Simulation summary

## amorphous In-Ga-Zn oxide (In:Ga:Zn = 1:3:6), Zn atom (bonded to 3 O and 1 H; to 4 O without the defect; 1.58 Å from the defect) at an O vacancy holding one H (charge -1; as H on metal; the missing O was bonded to 4 Zn; nearest metals Zn at 1.6 Å, Zn at 1.8 Å, Zn at 1.8 Å, Zn at 2.3 Å and Zn at 3.1 Å)
HSE06 on r2SCAN geometries results
remark: such values missed their lab check; a learned potential made the glass; metals trap two of the electrons, and in HSE06 such forms are almost never as stable as charge +1; the sign means little, as η is near 1
C_Q(⁶⁷Zn): -9.9 MHz

## Ru in #194, interstitial H paired with Cl sitting off-centre in the Ru vacancy, 96 atoms in the defect-free supercell
RPBE on rescaled r2SCAN geometries results
remark: not checked against measurements; may include binding to the vacancy beside Cl; only an order of magnitude, with no vibrational entropy
log₁₀ K_pair at 100 °C (dilute-limit equilibrium ratio of pair concentration to the product of isolated-solute concentrations, all per host atom): 4.4
log₁₀ K_pair at 400 °C (dilute-limit equilibrium ratio of pair concentration to the product of isolated-solute concentrations, all per host atom): 2.7

## β-Si3N4(0001) with 6.0 NH2 and 6.0 NH per nm², reaction N-SiHCl2* + N → N-SiCl2* + NH (hydrogen abstraction by a radical; following N-H* + SiHCl3 → N-SiHCl2* + HCl; the grafted Si is bonded to one NH of the surface), 1.50 nm² cell
r2SCAN+rVV10 results
remark: charges from the smooth valence density
Bader atomic charge on the reacting Si centre at the saddle point: 2.45 e
Bader atomic charge on the reacting H centre at the saddle point: -0.05 e
Bader atomic charge on the reacting N centre at the saddle point: -0.24 e

## parallel bilayer of Bi2SeTe2 with its upper layer shifted 5/6 of the cell's long diagonal from AbCaB BcAbC stacking, sites lettered from the bottom, anions in capitals, AbCaB CaBcA is at 1/3
r2SCAN+rVV10 results
remark: not checked against measurements
energy relative to AbCaB CaBcA stacking: 79.91 meV per unit cell
vertical separation between the closest atomic planes of neighboring layers: 3.694 angstrom

## TaN in #187, Cl at a vacancy trap on the Ta sublattice, Cl adjacent to 6 N and 7 Ta, including the cost of creating the Ta vacancy, relative to gas-phase Cl2 and pure tantalum
RPBE on rescaled r2SCAN geometries results
remark: not checked against measurements
solution energy without ZPE correction: 6.74 eV
solution energy E_sol with r²SCAN ZPE: 6.78 eV

## hydroxylated m-HfO2(-111) surface (OH coverage: 2.3 nm⁻² terminal, 2.3 nm⁻² bridging), band of the rock of CH2 bonded to Al and C (mixed with the Al-C stretch of CH2 bonded to Al and C; the lower in wavenumber of 2 such; one mode per cell) at the reacting site after the step O-H* + AlEt3 → O-AlEt2* + C2H6, 1.3 nm² surface cell
PBEsol results
remark: not checked against measurements; the product may have lower forms
surface-normal component of the infrared intensity per cell: 1.3 km/mol

## bare InP(110) surface, C atom (in CH3; bonded to 3 H, and to In of the surface) of the adsorbed product of the step InMe3 → InMe2* + Me*, adsorbed at an areal density of 0.68/nm²
r2SCAN+rVV10 results
remark: the product may have lower forms
d_C-H: 1.09 angstrom
C–In(surf) bond length: 2.17 angstrom
height along the surface normal, measured from the adsorbate-free slab's topmost heavy atom: 1.7 angstrom

## H2O2(ads) on Mo(110) with an initial EtCp coverage of 2.3 per nm², supercell area of 1.75 nm²
rev-vdW-DF2 results
remark: an adsorbed state may be short-lived
longest O-H bond length in the adsorbate: 1.01 angstrom
d(O–O) in the adsorbate: 1.47 angstrom

## H3PO4-induced splitting of Si(OH)3-OSiH3 (SiO2 model cluster) at its Si–O bond under aqueous conditions, associative pathway, 6 additional explicit waters, etchant concentration 1 mol/L
ωB97M-V/SMD//B3LYP-D4 results
remark: this method missed its lab check; in ωB97M-V/SMD it lies below a neighboring minimum, so is no barrier from that side
Gibbs free energy change from the isolated reactants to the second transition state (hydrogen transfer) at 25 °C: 60.1 kJ mol⁻¹

## GaMe3 adsorbed on bare monoclinic WO3(001), molecularly adsorbed at 0.92 per nm²
RPBE-D3//r2SCAN+rVV10 results
remark: not checked against measurements; at best metastable, as a reacted form is lower in r2SCAN+rVV10
Ead (negative values indicate attraction to the surface): -0.61 eV

## N2H4* → 2 NH2* reaction on the (211) facet of Rh carrying 1.7 EtCp ligands per nm², supercell area of 1.78 nm²
optB88-vdW//rev-vdW-DF2 results
remark: the same calculation in rev-vdW-DF2 missed its lab check on clean surfaces' barriers
reaction barrier measured from the adsorbed reactant: 0.24 eV
ETS − E(separately adsorbed products): 2.50 eV

## CdSe in P63mc, wurtzite structure, in tension along [0001], other stresses relaxed
r2SCAN results
remark: on a coarse k-mesh that may miss the band edges
band gap at the r2SCAN maximum stress: 0.42 eV

## InGaZnO4 (amorphous, bare surface), C atom (in C6H18N3Si; bonded to 3 H and N; C-N 1.45 Å; one of 5 alike) of reacted SiH(NMe2)3 (split into C6H18N3Si (on O and Zn) and H (on Ga)), adsorbed at an areal density of 0.86/nm²
r2SCAN ΔSCF on r2SCAN+rVV10 geometries results
remark: not checked against measurements; one small patch, and a learned potential made the glass; other products may be lower
C 1s core-level shift relative to C bonded to 3 H and N in gas-phase SiH(NMe2)3: 0.66 eV

## Al(CH3)2ClI* → Al(CH3)2Cl* + I* on Al/Cu-terminated θ-CuAl2(101)
harmonic transition-state theory on r2SCAN+rVV10//rev-vdW-DF2 results
remark: the same calculation in rev-vdW-DF2 missed its lab check on barriers
log10 of the forward rate coefficient in s⁻¹ at 200 °C: 9.0
log10 of the forward rate coefficient in s⁻¹ at 300 °C: 9.7
log10 of the forward rate coefficient in s⁻¹ at 400 °C: 10.2
300 °C reverse rate constant per site at unit coverages, log10(k/s⁻¹): 3.9

## gaseous SnOBr2, name: dibromooxotin
binary-encounter-Bethe (BEB) theory on G0W0 levels//ωB97X-D3(BJ) results
remark: not checked against measurements
total ionization cross section at an incident electron energy of 100 eV: 12.7 Å²
total ionization cross section at an incident electron energy of 200 eV: 9.75 Å²
total ionization cross section at an incident electron energy of 500 eV: 5.56 Å²
total ionization cross section at an incident electron energy of 1000 eV: 3.32 Å²

## TMS-capped α-cristobalite SiO2(101) (2.4 OTMS/nm², 2.4 OH/nm²), etch step (*O)Si(CH3)3 + HF(g) + H2O(g) → *OH + H2O(g) + SiF(CH3)3(g) (HF breaking the last Si-O back bond, with H2O as the proton's relay), 1.63 nm² supercell
rev-vdW-DF2//r2SCAN+rVV10 results
remark: r2SCAN+rVV10 missed its lab check on barriers
activation energy from the adsorbed state: 1.66 eV
ETS − E_separated reactants: 0.27 eV
reverse activation energy from the adsorbed products: 1.63 eV

## θ-Al2O3 in C2/m, Mn migration by the interstitial mechanism, path: the lowest for long-range travel along one line, charge +2
r2SCAN results
remark: a rival form or path lies close; the supercell may bias an open shell's anisotropy; not checked against measurements
migration barrier at a hydrostatic volumetric strain of -1.5%: 0.900 eV
migration barrier at a hydrostatic volumetric strain of +1.5%: 0.861 eV
diffusion barrier at +2% equibiaxial strain in the (001) plane: 0.761 eV
hopping barrier at ε = -1% under uniaxial stress σ ∥ [100]: 0.886 eV
hopping barrier at ε = +1% under uniaxial stress σ ∥ [100]: 0.876 eV

## a regular Si-Si bond near the interface of SiO2 on Si(001) (model 2), 1.9 Å into the Si from interface 1, total charge 0, reaction: Si-Si + NH3 → Si-NH2 + H-Si
r2SCAN results
remark: one path at one site in one model; an end point may not be fully relaxed; more than one step, with one saddle converged; not checked against measurements
reverse reaction barrier: 1.96 eV

## NbAl3 in #139, interstitial helium diffusion, along the fastest diffusion direction, in the (001) plane
r2SCAN+rVV10 + harmonic transition-state theory on rescaled r2SCAN geometries and vibrations results
remark: not checked against measurements; one hop wasn't confirmed by a DFT saddle, so a barrier may be higher; most of the impurity would be trapped at vacancies, so a measured diffusivity would be lower
log10 of the diffusion coefficient in m²/s at 100 °C: -17.3
log10 of the diffusion coefficient in m²/s at 400 °C: -12.1
log10 of the diffusion coefficient in m²/s at 800 °C: -9.7
activation energy for diffusion from the Arrhenius slope at 400 °C: 0.86 eV
log₁₀[D₀/(m² s⁻¹)] at 400 °C: -5.7

## C_Te + V_Te (same atomic plane) in a free-standing 2H-MoTe2 ML
r2SCAN+rVV10 results
remark: a lower bound, as the guest's own compounds aren't counted; not checked against measurements
E_f (q = 0), Mo-rich, μ_C from graphite: 4.38 eV
E_f (q = 0), Te-rich, μ_C from graphite: 5.04 eV

## amorphous In-Zn oxide (In:Zn = 2:1), O atom (neighbours Zn at 1.90 Å (which has 4 O), In at 2.18 Å (5 O), In at 2.22 Å (6 O), In at 2.40 Å (6 O)), defect-free, quenched sample 7, 1 eV broadening, energy scale calibrated to ZnO's measured peak
LAK with a full core hole on r2SCAN geometries results
remark: such values missed their lab check; a learned potential made the glass
O K-edge XANES onset energy at σ = 0.25 Mb: 531.54 eV
center of gravity of the O K-edge absorption from 528 to 548 eV: 538.14 eV
energy position of peak 1 of 4 in the O K-edge X-ray absorption near-edge structure: 533.2 eV
energy of the 2nd of 4 peaks in the O K-edge XANES: 535.5 eV
photon energy at the 3rd of 4 O K-edge absorption maxima: 540.0 eV
position of the 4th of 4 absorption peaks at the O K edge: 544.8 eV

## reaction Ru(CO)4* → Ru(CO)3* + CO* on Ru/Si-terminated CsCl-type RuSi(110) precovered with 16.5 Ru per nm², supercell area of 0.97 nm²
r2SCAN+rVV10//rev-vdW-DF2 results
remark: the same calculation in rev-vdW-DF2 missed its lab check on clean surfaces' barriers; the program warned about an electronic state
ETS relative to the gas-phase reactant: -6.29 eV

## SiH2I adsorbed on Si-terminated CoSi2(111) precovered with 9.0 Cl per nm², 1.12 nm² cell
rev-vdW-DF2 results
remark: the surface itself rearranges; the layer rearranges into a higher form than its reference, and a lower one may exist; may include a further rebuilding of the surface
adsorbate net charge from Bader charge analysis: 0.09 e
work-function difference between the surface with and without the adsorbate: -0.28 eV
top harmonic vibrational frequency of the adsorbed species: 2237 cm^-1

## hydroxyl-covered hexagonal La2O3(0001) bearing 10.0 OH groups per square nanometer, F atom (bonded to Mo; accepting an H bond from O; one of 4 alike) of intact adsorbed MoF6, adsorbed at an areal density of 0.83/nm²
r2SCAN on r2SCAN+rVV10 geometries results
remark: one of several forms of this termination; the surface is metastable, as it has a lower form; a bond of the surface opens
ground-state partial charge on F from Bader analysis: -0.62 e
spread of the F 1s initial-state shifts across like atoms (highest minus lowest): 0.38 eV

## the first transition state in the aqueous cleavage of the Sn-O bond of Sn(OH)F2-OSn(OH)3 (a cluster model of SnO2) by HF2⁻, 3 further explicit waters, etchant at 1 mol/L, a path on which the metal first binds the new group; at this point: Sn-F forms and H transfer
ωB97M-V/SMD//B3LYP-D4 results
Wiberg bond order between the central Sn and the leaving O: 0.42
IAO net charge q(Sn) of the central atom: 2.07 e
IAO-derived partial atomic charge on the O being displaced: -0.86 e
Wiberg bond order of the Sn–F bond being formed: 0.04

## Ni2Si in #62, molybdenum impurity atoms dissolved, chemical potentials bounded by the elemental phases or spontaneous vacancy formation, competing compounds not considered
RPBE on r2SCAN geometries results
remark: the same calculation in r2SCAN missed its lab check
equilibrium activation energy for diffusion by the Ni vacancy mechanism, relative to its most stable site (Ni-rich limit): 2.65 eV
equilibrium activation energy Q for diffusion via Ni vacancies in the Si-rich limit, measured from its lowest-energy site: 1.88 eV

## trivalent Si (one dangling bond, neighbors Ge, O and Si) near the interface between SiO2 and (001)-oriented Si0.5Ge0.5 epitaxially strained to Si, 0.7 Å into the Si0.5Ge0.5 from interface 2, total charge 0, reaction: Si• + HF → Si-F + H
LC-ωPBE results
remark: one path at one site in one model; the released atom ends up bonded, not free; an end point may not be fully relaxed; more than one step, with one saddle converged; not checked against measurements
ETS relative to neutral DB + HF(g): 0.94 eV

## ScAl7N8 in #8, point defect Ba_Al, ordered alloy, Wyckoff position 2a, coordinated by 4 N at an average distance of 1.91 Å
r2SCAN with HSE06 band edges + a polaron self-interaction correction results
remark: such peaks were too low in GaN; this method missed its lab check on levels
free-to-bound emission peak (radiative electron capture, initial q = 0): 2.97 eV

## wurtzite BeO alloyed with Zn at 33.3% of the cation sites, zero stress, single Be32Zn16O48 SQS, lowest-energy unconstrained switching path found, 48 f.u. reversed
HSE06 on r2SCAN+rVV10 geometries results
remark: not checked against measurements
activation barrier for ferroelectric switching: 32.5 meV per formula unit

## GaSb:Be (F-43m, [Be] = 1.1×10²¹ cm⁻³, 6.25% of the Ga sublattice), ordered doping with neutral centers, lattice parameters constrained to undoped r2SCAN+rVV10 values, excluding spin-orbit coupling
HSE06 on r2SCAN geometries results
remark: this method missed its lab check
doping-induced increase in optical bandgap: 0.740 eV
hole Drude effective mass: 0.352 m_e
unscreened plasma frequency: 2.08 eV

## unpassivated (10-10) face of wurtzite ZnO, ordered monolayer of the amine C12H27N (R-NH2 → RNH2*, R = dodecyl), areal density 3.98 nm⁻², 2-molecule supercell
rev-vdW-DF2 results
gauche defect count of the molecular tails: 0 per cell
average number of bonds to the surface: 1 per molecule
mean bond length between adsorbate N and surface Zn: 2.08 angstrom

## amorphous oxide of In and Ga in the atomic ratio 3:1, O atom (bonded to 4 In; to 5 In without the defect; 2.74 Å from the defect) at an O vacancy holding one H (charge +1; as H on metal; the missing O was bonded to 3 In and 1 Ga; nearest metals Ga at 1.8 Å, In at 2.2 Å, In at 2.3 Å, In at 2.8 Å and Ga at 3.4 Å)
LAK on r2SCAN geometries results
remark: such values missed their lab check; a learned potential made the glass
¹⁷O NMR quadrupolar coupling parameter C_Q: -1.83 MHz